## KCl(100) on top of FeGa3(001)
r2SCAN+rVV10 results
work of separation (WoS): 0.377 J/m²
smallest cross-interface atomic separation: 2.67 Å
interface dipole: -1.15 eV

## R-3m BaSiF6(11-20) on Pnma SnSe(100)
r2SCAN+rVV10 with HSE06 band edges results
VBM of BaSiF6 relative to SnSe: -5.68 eV
CBM of BaSiF6 relative to SnSe: 3.65 eV

## NaCl(100) on top of RuS2(100)
r2SCAN+rVV10 results
work of separation (WoS): 0.649 J/m²
smallest cross-interface atomic separation: 2.67 Å
interface dipole: -1.52 eV

## CaS(100) deposited on InGaAs2(100) [zincblende (110)]
r2SCAN+rVV10 with HSE06 band edges results
VBM of CaS relative to InGaAs2: -1.88 eV
CBM of CaS relative to InGaAs2: 0.952 eV